Hg2Sb2Te5 in P-3m1 by LDA (VWN) (remark: doubtful) -> density of states N(E) averaged over approximately EF ± 0.2 eV 0.255 states/eV per atom
Zr2NbWC4 in C2/m, +1.2% uniaxial strain along [100] by DFT (PBE) -> density of states N(E) averaged over approximately EF ± 0.2 eV 0.323 states/eV per atom
B2 MgLa in Pm-3m by DFT (PBEsol) -> density of states N(E) averaged over approximately EF ± 0.2 eV 0.983 states/eV per atom, ⟨vF⟩ 3.737 10⁵ m/s
GaMo3 in No. 223, using the V3Ga cell parameters by DFT (PBE) -> density of states N(E) averaged over approximately EF ± 0.2 eV 0.387 states/eV per atom
GaY2BSb4 in Pm by DFT (PBEsol) -> density of states N(E) averaged over approximately EF ± 0.2 eV 0.314 states/eV per atom
BiCuRhLi in No. 216 by DFT (PBEsol) -> density of states N(E) averaged over approximately EF ± 0.2 eV 0.589 states/eV per atom, ⟨vF⟩ 5.294 10⁵ m/s
AlCd2 in I4/mmm, on the lattice of AlAu2 by DFT (PBEsol) -> density of states N(E) averaged over approximately EF ± 0.2 eV 0.376 states/eV per atom
Li2CuO2 in C2/c, -1.5% uniaxial strain along [100] by PW91 -> density of states N(E) averaged over approximately EF ± 0.2 eV 0.577 states/eV per atom
NbHf2 in No. 164 by SCAN -> density of states N(E) averaged over approximately EF ± 0.2 eV 0.857 states/eV per atom
NiY in No. 221 by r²SCAN+rVV10 -> density of states N(E) averaged over approximately EF ± 0.2 eV 0.596 states/eV per atom, ⟨vF⟩ 6.951 10⁵ m/s
Pb2NCl in No. 115 by DFT (PBE) -> density of states N(E) averaged over approximately EF ± 0.2 eV 0.450 states/eV per atom, ⟨vF⟩ 3.480 10⁵ m/s
In2PSb in P3m1 by r2SCAN meta-GGA -> density of states N(E) averaged over approximately EF ± 0.2 eV 0.027 states/eV per atom
Ru4SiPd in No. 187 by DFT (PBEsol) -> density of states N(E) averaged over approximately EF ± 0.2 eV 1.583 states/eV per atom, spin polarization P close to the Fermi level 2.44 %, largest local spin magnetic moment μ_spin 0.327 μ_B
WTaS4 in P-6m2, at 1.5 GPa by optB88-vdW -> density of states N(E) averaged over approximately EF ± 0.2 eV 0.399 states/eV per atom
Nb2TaN3 in No. 164, at 10 gigapascals by DFT (PBE) -> density of states N(E) averaged over approximately EF ± 0.2 eV 0.438 states/eV per atom
LiMgBi in P4/nmm by PBE+D3(BJ) -> density of states N(E) averaged over approximately EF ± 0.2 eV 0.204 states/eV per atom
YLaSb2 in No. 123 by r2SCAN meta-GGA -> density of states N(E) averaged over approximately EF ± 0.2 eV 0.087 states/eV per atom
AlCo2CuO4 in No. 12, at 3 gigapascals by DFT-LDA -> density of states N(E) averaged over approximately EF ± 0.2 eV 0.320 states/eV per atom
TaPbSe2 in P-6m2 by DFT (PBEsol) -> density of states N(E) averaged over approximately EF ± 0.2 eV 0.408 states/eV per atom, ⟨vF⟩ 5.172 10⁵ m/s
Al3P2As in No. 164 by DFT-LDA -> density of states N(E) averaged over approximately EF ± 0.2 eV 0.310 states/eV per atom
TlAgLu2 in No. 225, at 4.5 gigapascals by r2SCAN meta-GGA -> density of states N(E) averaged over approximately EF ± 0.2 eV 0.529 states/eV per atom, ⟨vF⟩ 3.895 10⁵ m/s
Co2PI in No. 166, using the Fe2PI cell parameters by DFT-LDA -> density of states N(E) averaged over approximately EF ± 0.2 eV 0.711 states/eV per atom, ⟨vF⟩ 2.482 10⁵ m/s
MoSi3C4 in No. 156, +2.25% shear, axes [11-20] and [1-100] by r2SCAN meta-GGA -> density of states N(E) averaged over approximately EF ± 0.2 eV 0.232 states/eV per atom, strain energy 2.118 meV atom⁻¹, σ_shear 2.924 GPa
FeSbSe4, two-dimensional structure by DFT (PBEsol) (remark: not the ground state) -> density of states N(E) averaged over approximately EF ± 0.2 eV 0.737 states/eV per atom, spin polarization P close to the Fermi level -38.29 %, largest local spin magnetic moment μ_spin 1.732 μ_B
B1 hafnium mononitride by DFT-LDA -> density of states N(E) averaged over approximately EF ± 0.2 eV 0.298 states/eV per atom, ⟨vF⟩ 11.11 10⁵ m/s
NbZr2Hf2N5 in No. 139, at 10 gigapascals by DFT (PBEsol) -> density of states N(E) averaged over approximately EF ± 0.2 eV 0.294 states/eV per atom
Pt3CoGeSi3 in Pm, -1.5% biaxial strain in the (001) plane, other dimensions held by r²SCAN+rVV10 -> density of states N(E) averaged over approximately EF ± 0.2 eV 0.262 states/eV per atom
AlIn2N2As in No. 156 by r2SCAN meta-GGA -> density of states N(E) averaged over approximately EF ± 0.2 eV 0.204 states/eV per atom
Pb2NaSe6I in No. 225 by DFT (PBEsol) -> density of states N(E) averaged over approximately EF ± 0.2 eV 0.697 states/eV per atom
Ni2Pd in No. 71, +1.5% uniaxial strain parallel to [001] by DFT (PBEsol) -> density of states N(E) averaged over approximately EF ± 0.2 eV 1.725 states/eV per atom, ⟨vF⟩ 2.276 10⁵ m/s, spin polarization P close to the Fermi level -81.88 %, largest local spin magnetic moment μ_spin 0.778 μ_B
InPt2YP in No. 129 by DFT (PBE) -> density of states N(E) averaged over approximately EF ± 0.2 eV 0.690 states/eV per atom
SnCu4Mg in No. 216, +2% uniaxial strain parallel to [110] by revTPSS -> density of states N(E) averaged over approximately EF ± 0.2 eV 0.158 states/eV per atom